[r²SCAN] amorphous Ga-Zn mixed oxide with a molar Ga-to-Zn ratio of 5:1, O atom (bonded to 3 Ga; to 3 Ga and 1 Zn without the defect; 2.86 Å from the defect) at an O vacancy holding one H (charge +1; as H on metal; the missing O was bonded to 3 Ga; nearest metals Ga at 1.8 Å, Ga at 1.8 Å, Ga at 2.0 Å, Zn at 2.9 Å and Ga at 3.0 Å) (remark: such values missed their lab check; a learned potential made the glass): ¹⁷O quadrupolar coupling constant C_Q = 4.78 MHz, asymmetry η_Q of the quadrupole coupling tensor = 0.27
[HSE06-D3(BJ)//r2SCAN+rVV10] AlN (0001) face covered with adsorbed hydrogen, reaction InCH3(g) + H* → InH(CH3)* (insertion in a surface bond) at a surface Al atom, θ_H = 0.75 ML, cell area 1.00 nm² (remark: not checked against measurements; a lower path may exist; other bonds change too): activation energy for the back reaction = 1.75 eV
[r2SCAN+rVV10//rev-vdW-DF2] surface Ti–CH₃CH(CH₃)O bond scission, Ti(CH₃CH(CH₃)O)4* → Ti(CH₃CH(CH₃)O)3* + CH₃CH(CH₃)O*, on Si/Ti-terminated Ti₅Si₃(0001) (remark: the same calculation in rev-vdW-DF2 missed its lab check; run without spin, with rev-vdW-DF2's change with spin added; the program warned about an electronic state): activation barrier relative to the adsorbed reactant = 0.45 eV, transition-state energy relative to the gas-phase reactant = -3.64 eV
[HSE06 ΔSCF] Al₂O₃ on InGaZn₄O₇ (both amorphous), O atom (bonded to 3 Al at 1.79 to 1.87 Å; 2.1 Å from the defect's centre; 2.0 Å into the amorphous Al2O3 from the interface) at an O vacancy with added 2 H (charge +2; 1.2 Å into the amorphous Al2O3 from the interface) in a stack (remark: atoms' shifts narrowly missed their lab check; one small model of the interface; includes a wider rearrangement of the stack): core-level shift (CLS) of O 1s from its mean binding energy inside the pristine (defect-free) amorphous Al₂O₃ = 0.40 eV
[r2SCAN+rVV10//rev-vdW-DF2] sublimation Zn2(C9H18NO)2(Et)2(s) → Zn2(C9H18NO)2(Et)2(g) (C9H18NO has SMILES CC1(C)CCCC(C)(C)N1[O-]), molecular crystal, space group P1̄, 1 formula unit per primitive cell, idealized ordered version of a disordered crystal (remark: the same calculation in rev-vdW-DF2 missed its lab check on differences between like compounds): static energy of sublimation ΔE_sub, phonons and molecular vibrations excluded = 148.7 kJ/mol, enthalpy of sublimation at 298 K = 145.4 kJ/mol
[r2SCAN + Landauer transport] Ti-terminated C49 TiSi2(010) / 7 atomic planes of Ta-terminated rock-salt TaN(111) / Ti-terminated C49 TiSi2(010) junction, stack listed bottom to top, 8:12:8 surface unit cells, maximum strain 2.9%, twist between close-packed rows of successive crystals 11° then 11° (remark: this method missed its lab check on sharp joins of pure metals; an idealized interface; may not be converged): RA product = 14.5 fΩ m², ⟨R⟩, average electron reflection probability = 76.4 %, ballistic Landauer conductance per unit area = 0.05279 ×10¹⁵ S/m²
[r2SCAN on HSE06 geometries] cubic Y₂O₃, Y-site Al adjacent to interstitial H, charge +2, spin 1/2, on the Y site with 6 O at a mean 2.28 Å, about C1 symmetry, nucleus: Y with 6 O at 2.19 to 2.41 Å, 2.32 Å from the atom with the most spin: Voronoi spin population of the atom = -0.006 electrons
[DD-RSH-CAM] Pb₂ZrTiO₆ (space group R3m), Pb-site Nb, site 3a, first coordination shell 9 × O, average site–O distance 2.77 Å (remark: a lower state may be missing): zero-phonon transition energy for hole capture by the q = +2 defect = 2.56 eV, relaxation energy E_rel (hole capture, initial charge +2) = 1.17 eV, average vibrational quantum for hole capture by a center of charge +2 = 68 meV, ΔE_b (classical, nonradiative hole capture, q = +2) = 0.41 eV, PL peak position for radiative hole capture by the +2 charge state = 1.39 eV, full width at half maximum of the emission band at room temperature for hole capture at charge +2 = 0.71 eV
[r2SCAN+rVV10] shorted capacitor of monoclinic (P21/c) Hf0.5Zr0.5O2 (001) between RuAl(110) electrodes, 8 cation planes thick, ordered alloy, clamped to the polar phase's lattice, twofold axis a along the polar phase's long axis, CsCl-type RuAl strained to fit the film, abrupt single-domain model, at the narrower of its two interfaces (remark: not checked against measurements): film–electrode spacing, measured from the outermost cations to the first electrode plane = 2.64 angstrom, buckling Δz of the first electrode plane = 0.41 angstrom, total Bader charge in the interface-side half of the electrode slab = 1.85 e/nm², mean Bader charge q_Bader of the film's outermost O = -1.37 e, greatest out-of-plane protrusion of the film's O atoms past its interfacial cation layer = 1.28 angstrom
[r²SCAN] La on W's site in amorphous W2C, mean over sites (remark: not checked against measurements; a learned potential made the glass): substitutional formation energy referenced to bulk La and bulk W = 1.07 eV
[r²SCAN] a-InGaZnO₄ (low density, 5.24 g/cc), O atom (bonded to 1 In, 1 Ga and 1 Zn; 3.35 Å from the defect) at an O vacancy with one H 2.5 Å away (charge -1; as H on metal; the missing O was bonded to 2 In and 2 Zn; the metals nearest to the vacant site are In at 1.7 Å, Zn at 1.8 Å, In at 2.1 Å, Zn at 2.3 Å and Ga at 3.4 Å) (remark: such values missed their lab check; a learned potential made the glass; it may ionize in a larger cell; metals trap two of the electrons, and in HSE06 such forms are almost never as stable as charge +1; the sign means little, as η is near 1): ¹⁷O quadrupolar coupling constant C_Q = -3.19 MHz, asymmetry η_Q of the quadrupole coupling tensor = 0.96
[G0W0@ωB97X-D3(BJ)//ωB97X-D3(BJ)] gaseous HfCp(OMe), name: (cyclopentadienyl)(methoxo)hafnium (remark: not checked against measurements; spin-contaminated): vertical ionization energy from occupied level 7 (counted from the HOMO, degenerate levels as one) = 15.3 eV, vertical ionization energy from occupied level 8 (counted from the HOMO, degenerate levels as one) = 17.6 eV, vertical ionization energy from occupied level 9 (counted from the HOMO, degenerate levels as one) = 18.1 eV, vertical ionization energy from occupied level 10 (counted from the HOMO, degenerate levels as one) = 21.7 eV, vertical ionization energy from occupied level 11 (counted from the HOMO, degenerate levels as one) = 22.6 eV, vertical ionization energy from occupied level 12 (counted from the HOMO, degenerate levels as one) = 27.0 eV
[r2SCAN+rVV10] a free-standing (100) film of 6 cation layers cut from antipolar orthorhombic (Pbca) Hf0.5Zr0.5O2, indexed on a 10.0 × 5.2 × 5.1 Å cell, Hf and Zr in alternate planes, with 1 H2O taken up on each face per 27 Å² cell (remark: not checked against measurements; the bare film is only metastable; sensitive to the arrangement of H): ionisation potential shift relative to the clean slab (measured from the bulk valence band maximum, averaged over the two faces) = -0.87 eV
[r2SCAN on HSE06 geometries] β-Ga₂O₃ (space group C2/m), Ga-site Be adjacent to Ga-site Sn, charge +1, spin 1/2, on the Ga site with 4 O at a mean 1.84 Å and the Ga site with 6 O at a mean 2.00 Å, about Cs symmetry, nucleus: Ga with 6 O at 1.92 to 2.10 Å, 2.1 Å from the atom with the most spin, mean of 2 alike (remark: the isotropic part lacks core polarization; in a test radical the isotropic part was over 25% off the all-electron value): Fermi contact term for ⁶⁹Ga = -48.9 MHz, axial hyperfine coupling constant b of ⁶⁹Ga (with A∥ = a + 2b) = -1.14 MHz
[optB86b-vdW] monolayer GaSe-type InTe on a polar monolayer of α-In2Se3-type Ga2Se3, √3×√3 on 2×2 cells, rotated by 30°, the polar layer strained to fit, as the polar layer's dipole switches from away from GaSe-type InTe to toward it (remark: not checked against measurements; sensitive to the choice of valence shells): change in areal energy density = 0.95 meV Å⁻²
[scalar-relativistic r2SCAN] an isolated pair of neutral Ta and Hg atoms, lowest electronic state found, the interaction energy over the bare nuclei's repulsion (remark: not checked against measurements; lacks spin-orbit coupling, which matters here): screening function at r = 1.2 Å = 0.00184, screening function at r = 1.3 Å = 0.00130, screening function at r = 1.4 Å = 0.000921, screening function at r = 1.5 Å = 0.000654, screening function at r = 1.6 Å = 0.000463, screening function at r = 1.8 Å = 0.000226